With ωB97M-V//ωB97X-D3(BJ), we obtain for the gas-phase dissociative ionization e⁻ + AlMe2(SiCl3) → AlMe(SiCl3)⁺ + CH3 + 2 e⁻ (remark: not checked against measurements) a thermodynamic energy threshold E_thr at 0 K of 10.10 eV.
With transition-state theory on CCSD(T)//PBE0-D3(BJ), we obtain for the gas-phase reaction GeH3(tBu) → GeH2 + isobutane (remark: not checked against measurements) a log10 of the HPL rate constant k∞ in s⁻¹ at 200 °C of -12.2, a log10 of the HPL rate constant k∞ in s⁻¹ at 300 °C of -7.6 and a log10 of the HPL rate constant k∞ in s⁻¹ at 400 °C of -4.4.
With CCSD(T)//ωB97X-D3(BJ), we obtain for the ionizing electron–TaO(OH) collision in the gas phase that yields the TaO cation, a neutral OH fragment and 2 free electrons (remark: not checked against measurements) a thermodynamic energy threshold E_thr at 0 K of 12.98 eV.
With r²SCAN+rVV10, we obtain for cation–anion codoped Pca2₁ ZrO2 (Al on 6.25% of cation sites, F on 3.12% of anion sites) (stress-free, one quasi-random Zr30Al2O62F2 cell, single domain, axis 1 the long one and 3 along the polarization as counted from fluorite) (remark: not checked against measurements) a stiffness tensor element c11 of 324 GPa, a stiffness tensor element c22 of 375 GPa, a stiffness tensor element c33 of 378 GPa, a stiffness tensor element c23 of 128 GPa, a stiffness tensor element c13 of 95 GPa and a stiffness tensor element c12 of 125 GPa.
Calculations on solid Cu(thd)2 (molecular crystal, space group P21/c, 2 formula units per primitive cell) with rev-vdW-DF2 (remark: this method missed its lab check on differences between like compounds; melting and decomposition are ignored; this method overstates metal-organics' vapor pressures, on average over tenfold; a very soft mode may overstate the entropy and pressure; this functional's sublimation energies depend on the pseudopotentials) yield a common logarithm of the equilibrium vapor pressure in Pa at 25 °C of -6.1, a common logarithm of the equilibrium vapor pressure in Pa at 125 °C of 0.3, a common logarithm of the equilibrium vapor pressure in Pa at 175 °C of 2.4, a common logarithm of the equilibrium vapor pressure in Pa at 225 °C of 4.0 and a T_sub at a vapor pressure of 1 Torr of 442 K.
Calculations on a surface Co atom (bonded to 6 Si, and to N of the adsorbate; 0.5 Å below the adsorbate-free surface's top heavy atom; one of 2 alike) beside reacted NF3 (split into N (on Co and Si) and 3 × F (on Si)) on bare CoSi2(111) slab whose topmost trilayer is Si–Co–Si (coverage 0.91 per nm²) with r²SCAN+rVV10 (remark: other products may be lower) yield a minimum Co–Si bond length of 2.25 Å, a longest Co–Si bond length of 2.46 Å and a surface–adsorbate Co–N bond length of 1.91 Å.
With r²SCAN-D4//PBE0-D3(BJ), we obtain for the gas-phase reaction LaCp3 + NH3 → LaCp2(NH2) + CpH (remark: not checked against measurements) a ΔH_298K for the reaction of 128.6 kJ mol⁻¹.
Calculations on Hf0.5Zr0.5O2:Ba (Pca2₁, 3.12% cation-site substitution, 1.56% of O sites vacant for charge balance) ((001) film at -1% biaxial strain, one quasi-random Zr16Hf15BaO63 cell, single domain, axis 1 the long one and 3 along the polarization as counted from fluorite) with r²SCAN+rVV10 (remark: not checked against measurements) yield a stiffness tensor element c11 of 408 GPa, a stiffness tensor element c22 of 368 GPa, a stiffness tensor element c33 of 379 GPa, a stiffness tensor element c23 of 127 GPa, a stiffness tensor element c13 of 123 GPa and a stiffness tensor element c12 of 164 GPa.
Calculations on the band of the bend of OH bonded to Hf (one mode per cell) at the reacting site before the step O-H* + SiMe2(NMe2)2 → O-SiMe2(NMe2)* + HNMe2 on hydroxylated monoclinic HfO2(-111), with 2.3 terminal OH and 2.3 bridging OH per nm² (1.3 nm² cell) with rev-vdW-DF2 (remark: not checked against measurements) yield an infrared intensity per cell for polarization perpendicular to the surface of 23 km/mol.
With rev-vdW-DF2, we obtain for the reaction Al(CH3CH(CH2)CH3)2* + TiCpCl3* → Al(CH3CH(CH2)CH3)2Cl* + TiCpCl2* on Al-terminated Al3Ti(110) (remark: this method missed its lab check; the program warned about an electronic state; a lower minimum lies just before the saddle; the top lies below the separated reactants or products) an activation energy relative to the separately adsorbed reactants of -0.10 eV.
Calculations on a complex of an O-for-C substitution and a Ga-for-Si substitution in 4H-SiC (4H polytype, charge -1, C1 symmetry) with r²SCAN (remark: the structure may be metastable in r2SCAN) yield an average distance between the defect O atom and 2 neighboring Si atoms of 1.682 Å and a net μ_spin of 0 Bohr magnetons.
With r²SCAN-D4/SMD//B3LYP-D4 with no outer waters and a literature proton hydration energy, we obtain for the aqueous equilibrium [Ce(C3H3O4)(H2O)7]²⁺ + H2O ⇌ [Ce(C3H2O4)(H2O)8]⁺ + H⁺ (ligand, in any protonation state: malonate) (remark: the same calculation in ωB97M-V/SMD missed its lab check; the method's mean absolute error on like measurements is 4.0 log units; Ce's f orbital was held fixed, which can move it by several kJ/mol) a pKa (25 °C) of 3.1.
With ωB97M-V//r²SCAN+rVV10, we obtain for the reaction [C6H5S]* + HfCp(NMe2)3 → NMe2* + [C6H5S]Hf(C5H5)(NMe2)2 (HfCp(NMe2)3 = (cyclopentadienyl)tris(dimethylamido)hafnium) at a full inhibitor layer of benzenethiol (bound by PhSH + NH2* → C6H5S* + NH3; 3.4 per nm²) on amorphous Si3N4 with 4.3 NH2 and 4.3 NH per 100 Å² of surface (1.16 nm² cell) (remark: not checked against measurements; from a constrained structure, not a true saddle; its edge-sharing tetrahedra may be unusually reactive; one patch of a glass that a learned potential made; the slab has a lower form) a transition-state energy referenced to the reactants at infinite separation of 4.79 eV and an activation barrier relative to the adsorbed state of 5.68 eV.
With r²SCAN-D4/SMD//B3LYP-D4 with no outer waters, we obtain for the aqueous equilibrium [CrCl3(H2O)3] + Cl⁻ ⇌ [CrCl4(H2O)2]⁻ + H2O (remark: the same calculation in ωB97M-V/SMD missed its lab check; the method's mean absolute error on like measurements is 8.8 log units) a log K for binding at 25 °C of 3.8.
With r²SCAN+rVV10, we obtain for (Ca, Hf)-codoped w-Al0.75Sc0.25N with Ca on 4.17% and Hf on 4.17% of cation sites (stress-free, one quasi-random Al32Sc12Hf2Ca2N48 cell) a CN_eff(Al) of 4.0, a d_mean(Al), bond length of 1.907 Å, a CN_eff(Hf) of 4.1, a d_mean(Hf), bond length of 2.045 Å, a CN_eff(Sc) of 4.0 and a d_mean(Sc), bond length of 2.082 Å.
Calculations on an O atom (bonded to 2 Si at 1.61 Å with an angle of 131°; 5.0 Å into the amorphous SiO2 from the interface) in a stack of SiO2 on relaxed Si0.25Ge0.75(001) with r²SCAN ΔSCF on HSE06 geometries (remark: atoms' shifts narrowly missed their lab check; one small model of the interface; the alloy is an ordered stand-in) yield an O 1s chemical shift from the average binding energy in the bulk-like region of the amorphous SiO2 of -0.05 eV.
With PBE0-D3(BJ)/SMD//B3LYP-D4 with no outer waters, we obtain for the aqueous conversion of [BiF(H2O)7]²⁺ (dodecahedral, singlet) to [BiF(H2O)5]²⁺ (pentagonal pyramidal, singlet) (balanced by liquid water) (remark: not checked against measurements) a standard Gibbs free energy change at 25 °C of 7.9 kJ mol⁻¹.
Calculations on H at the Mo/α-Al2O3 coincidence phase boundary, (110) plane of Mo against the Al-terminated (0001) plane of α-Al2O3 (most stable interstitial site, one solute atom per 0.77 nm², matched at 11:4 surface cells, rotated by 7.1°, Al2O3 strained by 2.4% and -3.9%) with r²SCAN (remark: not checked against measurements; an idealized interface, with no sites tried inside the Al2O3; the cell's two interfaces act on each other across the thin layer) yield an E_seg vs. interstitial solute in bulk Mo (E_seg < 0: segregation favored) of -1.23 eV.
Calculations on the gas-phase reaction TiCl3(NHiPr) → TiHCl3 + HN=CMe2 with CCSD(T)//PBE0-D3(BJ) (remark: not checked against measurements) yield a ΔH_298K for the reaction of 220.2 kJ mol⁻¹.
With a collision-limit estimate on ωB97M(2)//PBE0-D3(BJ) with Lindemann falloff, we obtain for the gas-phase reaction WO2I2 → WOI2 + O (remark: not checked against measurements) a common logarithm of an upper bound to k in s⁻¹ at 300 °C, N2 bath gas at 100 Pa of -44.6.
Calculations on a surface Ir atom (bonded to 9 Ir, and to C of the adsorbate; 0.1 Å above the adsorbate-free surface's top heavy atom) beside intact adsorbed CF3COOH on adsorbate-free Ir (111) facet (coverage 0.98 per nm²) with r²SCAN+rVV10 yield a minimum bond distance r_min(Ir–Ir) of 2.72 Å, a longest Ir-Ir bond distance of 2.77 Å and a surface–adsorbate Ir–C bond length of 2.10 Å.
Calculations on the surface reaction between RuF5* and AlH2* giving RuF4* and AlH2F* on ruthenium (0001) with rev-vdW-DF2 (remark: further bonds break past the saddle) yield a dTS(Ru-F), breaking bond of 2.02 Å, a fluorine-aluminum distance in the activated complex (bond being formed) of 2.47 Å, a magnitude of the TS imaginary frequency with the slab atoms held fixed of 65 cm⁻¹, a net atomic Bader charges summed over the adsorbate in the transition state of -0.76 e and a zero-point energy correction to the forward activation energy of -0.02 eV.
With HSE06, we obtain for a vacant N site near the interface of Si3N4 on both polar faces of Al0.25Ga0.75N (2.3 Å into the amorphous Si3N4 from interface 2, the N face, (000-1), of Al0.25Ga0.75N against Si3N4, at a site bonded to 3 Si) (remark: one site in one model; a metastable level; a nearby site is lower; a lower state of another sort isn't counted; the defect moves or rebonds away from this site; not converged with the cell's size; this method missed its lab check; includes rebonding) a position of the vertical 0 → -1 level above the top of the valence band of Al0.25Ga0.75N of 4.59 eV, a reorganisation energy released in charge state -1 after vertical charge transition from 0 of 2.26 eV, a position of the vertical -1 → 0 level above the top of the valence band of Al0.25Ga0.75N of 1.23 eV, a reorganisation energy released in charge state 0 after vertical charge transition from -1 of 1.11 eV and a ΔQ = (Σ mi ΔR_i²)^½ between charge states 0 and -1 of 10.9 amu^½ Å.
With CCSD(T)//ωB97X-D3(BJ), we obtain for the WOCl2 + Cl⁺ + 2e⁻ channel in the electron ionization of gas-phase WOCl3 (remark: not checked against measurements; some of this molecule's thresholds have a large triples correction; a ground state's spin is unsure) a thermodynamic energy threshold E_thr at 0 K of 16.62 eV.
Calculations on NiSi (Pmmn) (with the a axis shorter than b) with PBEsol + Boltzmann transport (remark: the same calculation in r2SCAN missed its lab check) yield a phonon-limited electrical resistivity along a at 373 K of 14.8 μΩ·cm, a ρb(373 K), phonon-limited of 14.3 μΩ·cm, a ρc(373 K), phonon-limited of 9.00 μΩ·cm and a directionally averaged electron-phonon resistivity at 373 K of 12.1 μΩ·cm.
With harmonic transition-state theory on rev-vdW-DF2, we obtain for the dissociation step *CH3N(C)CH → *CH3NC + *CH on the (110) facet of W (remark: this method missed its lab check on barriers) a log10 of the forward rate constant in s⁻¹ at 200 °C of 8.7, a log10 of the forward rate constant in s⁻¹ at 300 °C of 9.5, a log10 of the forward rate constant in s⁻¹ at 400 °C of 10.1 and a log10 of the reverse rate constant in s⁻¹ at 300 °C, per site at unit coverages of -4.5.
With r²SCAN, we obtain for a complex of a Ga vacancy and a Mn-for-Ga substitution in GaN (net spin 1 μB at charge +2 and 2 μB at charge +1) (remark: the spin is unsure; may be a broken-symmetry spin state; this method missed its lab check) an E(+2/+1) - E_VBM of 0.00 eV and an E_CBM - E(+2/+1) of 2.36 eV.
Calculations on the Langmuir–Hinshelwood step MoO2F2* + B* → MoO2F* + BF* on the (110) surface of Mo precovered with 23.2 B per nm² (1.12 nm² cell) with harmonic transition-state theory on rev-vdW-DF2 (remark: this method missed its lab check on clean surfaces' barriers; may be too fast, as any rise to the separated fragments isn't counted) yield a log10 of the forward rate constant in s⁻¹ at 200 °C, per site at unit coverages of 7.3, a log10 of the forward rate constant in s⁻¹ at 300 °C, per site at unit coverages of 8.2 and a log10 of the forward rate constant in s⁻¹ at 400 °C, per site at unit coverages of 8.8.
Calculations on LaNi (Cmcm, No. 63) (r2SCAN structure, axes a < c < b) with HSE06 + Boltzmann transport with a constant mean free path (remark: the same calculation in r2SCAN missed its lab check; so anisotropic that a polycrystal's value can lie far from the mean) yield a 295 K ordinary Hall coeff. (low field, B along a, − for electrons, + for holes) of -2.64 ×10⁻¹⁰ m³/C, an ordinary RH at 295 K (H ∥ b, low-field limit, negative if electron-like) of 0.229 ×10⁻¹⁰ m³/C, an initial slope dρ_H/dB of the ordinary Hall resistivity at 295 K for B ∥ c (negative if electron-like) of -0.735 ×10⁻¹⁰ m³/C and an orientationally averaged weak-field ordinary Hall coefficient at 295 K of -1.05 ×10⁻¹⁰ m³/C.
Calculations on SiF2 adsorbed on Si-terminated NiSi2(111) with r²SCAN+rVV10//rev-vdW-DF2 (remark: the same calculation in rev-vdW-DF2 missed its lab check) yield a surface binding energy of the adsorbate, Eb (negative if bound) of -1.78 eV and an E_f [HF(g)/SiH4(g)/H2(g) reference] of -2.64 eV.
With LDA, we obtain for P42/nmc tetragonal ZrO2, Er on 6.25% of cation sites, compensating O vacancies on 1.56% of O sites (stress-free, one quasi-random Zr30Er2O63 cell) (remark: not checked against measurements) a shortest pseudocubic lattice parameter of 5.044 Å, a second-longest pseudocubic lattice parameter of 5.051 Å and a largest pseudocubic lattice parameter of 5.095 Å.
Calculations on the reaction Al-O + H2S → Al-SH + H-O of one molecule with one Al-O bond in Al2O3 (amorphous) (at one 1.82 Å bond picked as typical, with the attacked Al bonded to 5 O, and the leaving O to 3 Al at angles of 118° and 132° to the bond) with transition-state theory on r²SCAN+rVV10 (remark: not checked against measurements; a learned potential made the glass; other bonds change too; the search is unsure in glasses with a metal; the attacked bond doesn't fully break; no tunnelling or back reaction) yield a log10 rate coefficient (s⁻¹, molecule already at the bond, 400 °C) of 12.4 and a log10 rate coefficient (s⁻¹, molecule already at the bond, 900 °C) of 12.7.